Simulation summary

optB88-vdW//rev-vdW-DF2 predicts that the reaction IrO(Cp)* → IrO* + (Cp)* on Ir(211) (remark: this method puts whole depositions too far uphill) has a reaction energy E_rxn, non-interacting separate adsorbates of -1.01 eV.